Simulation summary

A Si dangling bond (backed by two Si and one Ge, a model of the Pb1 centre) with added S near the interface of SiO2 on biaxially strained Si0.75Ge0.25(001) (in-plane lattice constant of Si) (1.0 Å into the Si0.75Ge0.25 from interface 1) was studied in HSE (remark: one site in one model; a lower structure may be missing; the passivant also bonds to other atoms; its rebonding leaves an atom further out short of a bond; its depth differs with its charge; this method missed its lab check), where its thermodynamic charge transition level ε(+1/0) referenced to the Si0.75Ge0.25 valence band maximum equals 0.02 eV and its thermodynamic charge transition level ε(0/-1) referenced to the Si0.75Ge0.25 valence band maximum equals 0.78 eV.